Calculated properties

formula  symmetry  case  theory  DOS within ~0.4 eV of EF [states/eV per atom]  spin polarisation near the Fermi level [%]  net spin magnetization integrated over the cell [μ_B]  largest on-site spin moment [μ_B]
trigonal Ca₃Ni₂Zn₂Sb₄  P3̄m1  neutral missing Ni atom, supercell of 33 atoms  r²SCAN  0.476  -21.28  1.723  0.286